According to DLPNO-CCSD(T)/CBS//B3LYP-D4 plus ωB97M-V/SMD solvation, the aqueous reaction SiH2F(GeH3) + H2O → SiH2F(OH) + GeH4 (undissociated molecules at 1 mol/L in pure water, no explicit solvent) (remark: checked against only a few measurements) has a free energy of reaction ΔG$_r$ (T = 25 °C) of -101.0 kJ/mol. According to ωB97M-V/C-PCM//B3LYP-D4, the aqueous reaction CH3COOH + SiF2(OSiH3)2 → SiF2(OSiH3)(OC(O)(CH3)) + SiH3(OH) (undissociated molecules at 1 mol/L in pure water, no explicit solvent) (remark: checked against only a few measurements) has a free energy of reaction ΔG$_r$ (T = 25 °C) of 40.5 kJ/mol. At the LC-ωPBE-D3(BJ)/SMD//B3LYP-D4 level, H$_2$O$_2$ + Si(OH)$_2$(GeH$_3$)$_2$ → H$_2$O + Si(OH)$_2$(GeH$_3$)(OGeH$_3$) (in water) (purely implicit solvation in pure water, undissociated molecules at 1 M) (remark: checked against only a few measurements) shows a free energy of reaction ΔG$_r$ (T = 25 °C) of -463.4 kJ/mol. According to LC-ωPBE-D3(BJ)/SMD//B3LYP-D4, the aqueous reaction HOOCCOOH + Sn(OH)3(OSn(OH)3) → Sn(OH)3(OC(O)(C(O)(OH))) + Sn(OH)4 (purely implicit solvation in pure water, undissociated molecules at 1 M) (remark: checked against only a few measurements) has a free energy of reaction ΔG$_r$ (T = 25 °C) of -13.2 kJ/mol. According to PBE0-D3(BJ)/SMD//B3LYP-D4, H$_2$O$_2$ + GeH$_2$(OH)(SiH$_3$) → H$_2$O + GeH(OH)$_2$(SiH$_3$) (in water) (purely implicit solvation in pure water, undissociated molecules at 1 M) (remark: checked against only a few measurements) has a free energy of reaction ΔG$_r$ (T = 25 °C) of -369.8 kJ/mol. According to DLPNO-CCSD(T)/CBS//B3LYP-D4 plus ωB97M-V/SMD solvation, S(O)$_2$(OH)(OOH) + GeH$_2$(GeH$_3$)$_2$ → H$_2$SO$_4$ + GeH$_2$(GeH$_3$)(OGeH$_3$) (in water) (purely implicit solvation in pure water, undissociated molecules at 1 M) (remark: checked against only a few measurements) has a free energy of reaction ΔG$_r$ (T = 25 °C) of -367.3 kJ/mol. At the ωB97M-V/C-PCM//B3LYP-D4 level, the aqueous NH$_3$ + W(O)$_2$(OH)(OW(O)$_2$(OH)) reaction that gives W(O)$_2$(OH)(NH$_2$) + W(O)$_2$(OH)$_2$ (purely implicit solvation in pure water, undissociated molecules at 1 M) (remark: checked against only a few measurements) shows a free energy of reaction ΔG$_r$ (T = 25 °C) of 18.8 kJ/mol. According to DLPNO-CCSD(T)/CBS//B3LYP-D4 plus ωB97M-V/SMD solvation, the aqueous reaction H2O + Si(OH)2(NHSiH3)2 → SiH3(NH2) + Si(OH)3(NHSiH3) (undissociated molecules at 1 mol/L in pure water, no explicit solvent) (remark: checked against only a few measurements) has a free energy of reaction ΔG$_r$ (T = 25 °C) of -35.3 kJ/mol. At the ωB97M-V/C-PCM//B3LYP-D4 level, HF + Ge(OH)(GeH$_3$)$_2$(SiH$_3$) → GeF(OH)(GeH$_3$)$_2$ + SiH$_4$ (in water) (purely implicit solvation in pure water, undissociated molecules at 1 M) (remark: checked against only a few measurements) shows a free energy of reaction ΔG$_r$ (T = 25 °C) of -57.7 kJ/mol. At the LC-ωPBE-D3(BJ)/SMD//B3LYP-D4 level, H$_3$PO$_4$ + Ge(OH)$_3$(OGeH$_3$) → P(O)(OH)$_2$(OGe(OH)$_3$) + GeH$_3$(OH) in water (purely implicit solvation in pure water, undissociated molecules at 1 M) (remark: checked against only a few measurements) shows a free energy of reaction ΔG$_r$ (T = 25 °C) of 4.8 kJ/mol. At the ωB97M-V/C-PCM//B3LYP-D4 level, the aqueous reaction SiF3(OSiH3) + H2O2 → SiF3(OOH) + SiH3(OH) (undissociated molecules at 1 mol/L in pure water, no explicit solvent) (remark: checked against only a few measurements) shows a free energy of reaction ΔG$_r$ (T = 25 °C) of 42.5 kJ/mol. At the PBE0-D3(BJ)/SMD//B3LYP-D4 level, the aqueous HCl + As(OH)$_2$(OAs(OH)$_2$) reaction that gives AsCl(OH)$_2$ + As(OH)$_3$ (purely implicit solvation in pure water, undissociated molecules at 1 M) (remark: checked against only a few measurements) shows a free energy of reaction ΔG$_r$ (T = 25 °C) of -41.9 kJ/mol.